- tetragonal TaTiSb (100) in I4/mmm, thickness t = 6.0 Å: r²SCAN+SOC surface energy 1.78 J/m2
- monoclinic ZrHfSSe3 in P2/m, neutral Hf self-interstitial (Hf_i), supercell size: 24 atoms, reference: pure elements: HSE06+D3(BJ) (remark: doubtful: it includes the strain energy of another functional's geometry) formation energy -1.46 eV